Crystal  Symmetry  Case  Functional  Remark  Result
Sr3Ag11  C2/m  La substituting for Sr (16-fold site), 1 in 6  DFT-HSE06  -  electronic density of states near the Fermi level (within about 0.4 eV) 0.317 states/eV per atom
HfZrTi4N6  P3m1  neutral Hf-on-Ti antisite (site 1 of 4), 48-atom cell  HISS  -  electronic density of states near the Fermi level (within about 0.4 eV) 0.306 states/eV per atom
tetragonal CoPt2Ni2  I4mm  Co_Ni^0 center (next to 4 Co, 4 Ni and 4 Pt), cell size N_atoms = 25  DFT-r2SCAN  -  electronic density of states near the Fermi level (within about 0.4 eV) 0.967 states/eV per atom; spin polarization P close to the Fermi level -64.17 %; net spin magnetization integrated over the cell 23.01 μ_B; max. atomic spin moment ms 2.156 μ_B
cubic ordered In0.875Al0.125  Fm-3m  Tl_In center (next to 12 In), 1 of 28 replaced  r2SCAN+SOC  doubtful  electronic density of states near the Fermi level (within about 0.4 eV) 0.545 states/eV per atom
tetragonal La2Pt3Al4Sn  P-4m2  Al_Pt^0 center (4-fold site), cell size N_atoms = 30  DFT-PBEsol  -  electronic density of states near the Fermi level (within about 0.4 eV) 0.543 states/eV per atom
B2 iron monoaluminide  -  Ru_Al center, 1 of 16 replaced  v2-sregTM  -  electronic density of states near the Fermi level (within about 0.4 eV) 1.036 states/eV per atom; spin polarization P close to the Fermi level -56.49 %; max. atomic spin moment ms 1.000 μ_B
tetragonal FeRh2Al3  P4/mmm  Va_Rh^0 center, cell size N_atoms = 24  rMS-RPBEl  -  electronic density of states near the Fermi level (within about 0.4 eV) 0.438 states/eV per atom
orthorhombic TiCoAl  Cmcm  Ti_Al^0 center, cell size N_atoms = 36  r2SCAN+rVV10  -  electronic density of states near the Fermi level (within about 0.4 eV) 0.750 states/eV per atom
Y3Ru2Au  P4/mmm  -  DFT-PBEsol  -  electronic density of states near the Fermi level (within about 0.4 eV) 0.508 states/eV per atom
Sr2Pd3InGe4  C222  Si substituting for Ge (site 2 of 3), 1 in 12  DFT (LDA)  -  electronic density of states near the Fermi level (within about 0.4 eV) 0.427 states/eV per atom
monoclinic Mg3IrZn8  Cm  Va_Zn^0 center (site 3 of 4), cell size N_atoms = 36  DFT-r2SCAN  doubtful: a label or description may not fit the structure that was computed  electronic density of states near the Fermi level (within about 0.4 eV) 0.232 states/eV per atom
rhombohedral MgPd3In3  R-3m  Ga_In center, 1 of 12 replaced  rev-vdW-DF2  -  electronic density of states near the Fermi level (within about 0.4 eV) 0.402 states/eV per atom
tetragonal Co2AuS4  I41/amd  Va_Au^0 center, cell size N_atoms = 28  HSE12s+SOC  -  electronic density of states near the Fermi level (within about 0.4 eV) 0.351 states/eV per atom
hexagonal LaZnIn  P63mc  Ge_In center, 1 of 8 replaced  r2SCAN+SOC  -  electronic density of states near the Fermi level (within about 0.4 eV) 0.400 states/eV per atom
fluorite-type PtSn2  Fm-3m  W substituting for Sn, 1 in 16  MS2  -  electronic density of states near the Fermi level (within about 0.4 eV) 0.435 states/eV per atom
Hf4ZrC4N  R3m  -  r2SCAN+SOC  -  electronic density of states near the Fermi level (within about 0.4 eV) 0.140 states/eV per atom